{"formula": "Na2HgIn2I6", "sg": "P-1", "xc": "r²SCAN+rVV10", "modulus of the indium nuclear quadrupole coupling e²Qq/h [MHz]": 307, "highest zero-field quadrupole resonance frequency of the In nuclei [MHz]": 51.0}
{"formula": "tetragonal GaCr2O6", "sg": "P42/mnm", "xc": "HSE06", "calculated band-gap energy [eV]": 0.00}
{"formula": "orthorhombic Na2YReN4", "sg": "I212121", "xc": "r²SCAN", "average volume of sodium atoms by Bader partitioning [Å^3]": 8.6, "average volume of yttrium atoms by Bader partitioning [Å^3]": 13.5, "average volume of rhenium atoms by Bader partitioning [Å^3]": 12.7, "average volume of nitrogen atoms by Bader partitioning [Å^3]": 17.9}
{"formula": "Ti3Sn2V(PO4)6", "sg": "R3", "xc": "r²SCAN+U", "depth of the opposite-spin VBM below the overall VBM [eV]": 2.39, "opposite-spin conduction band edge above the CBM [eV]": 0.52}
{"formula": "orthorhombic Mn2AuGe2", "sg": "Pmma", "xc": "r²SCAN", "atomic volume [Å³/atom]": 16.3}
{"formula": "tetragonal ScRu4ZnGa2", "sg": "P4/mmm", "xc": "r²SCAN", "g(E_F) [per eV per atom]": 0.77}
{"formula": "orthorhombic ScAm2NbO7", "sg": "Imma", "xc": "r²SCAN", "atomic volume [Å³/atom]": 13.2}
{"formula": "hexagonal BaZnBe2O4", "sg": "P-62c", "xc": "r²SCAN", "average volume of barium atoms by Bader partitioning [Å^3]": 23.4, "average volume of zinc atoms by Bader partitioning [Å^3]": 14.1, "average volume of beryllium atoms by Bader partitioning [Å^3]": 1.4, "average volume of oxygen atoms by Bader partitioning [Å^3]": 14.0}
{"formula": "tetragonal Pd2CuGa", "sg": "P4/mmm", "xc": "r²SCAN", "reflectivity for light of wavelength 450 nm [%]": 55, "reflectivity for light of wavelength 550 nm [%]": 61, "reflectivity for light of wavelength 633 nm [%]": 62, "reflectivity for light of wavelength 650 nm [%]": 63}
{"formula": "orthorhombic Th3AgC", "sg": "Cmcm", "xc": "r²SCAN", "number of electrons in occupied 2p states per C atom": 3.0, "carbon 2p band centre (filled states only, Fermi level at zero) [eV]": -2.49}
{"formula": "TiPdZn6", "sg": "P4/mmm", "xc": "r²SCAN", "modulus of the palladium nuclear quadrupole coupling e²Qq/h [MHz]": 32.5, "highest zero-field quadrupole resonance frequency of the Pd nuclei [MHz]": 9.75}
{"formula": "orthorhombic Mg2Ir3Sn", "sg": "Cmmm", "xc": "r²SCAN", "Ir 5d partial density of states at the Fermi level per eV per Ir atom": 0.25, "Sn 5s partial density of states at the Fermi level per eV per Sn atom": 0.021, "Sn 5p partial density of states at the Fermi level per eV per Sn atom": 0.11}
{"formula": "rhombohedral Ru2Rh4Pd", "sg": "R-3m", "xc": "r²SCAN", "spectral width of the hyperbolic regime [eV]": 0.00, "⟨ε_2^inter⟩ (800–2500 nm)": 103}
{"formula": "rhombohedral NaTlO2", "sg": "R-3m", "xc": "r²SCAN", "electric field gradient V_zz at O [×10²¹ V/m²]": -2.51, "EFG asymmetry parameter η at the O site": 0.00, "modulus of the oxygen nuclear quadrupole coupling e²Qq/h [MHz]": 1.55, "highest zero-field quadrupole resonance frequency of the O nuclei [MHz]": 0.466}
{"formula": "tetragonal Ag2Au5Zn", "sg": "I4/mmm", "xc": "r²SCAN", "average partial charge on silver by Bader partitioning [e]": 0.20, "average partial charge on gold by Bader partitioning [e]": -0.22, "average partial charge on zinc by Bader partitioning [e]": 0.71}
{"formula": "monoclinic AsP2BrO8", "sg": "C2/m", "xc": "r²SCAN shifted to the HSE06 gap", "direct absorption onset at α = 1 μm⁻¹ [eV]": 3.57, "calculated blueshift of the absorption onset from the bandgap [eV]": 0.55, "direct absorption onset at α = 10 μm⁻¹ [eV]": 5.43, "direct contribution to the absorption coefficient at 589 nm [per μm]": 0.00, "η_max of an ideal 0.5 μm thick solar cell (direct transitions only) [%]": 1.3}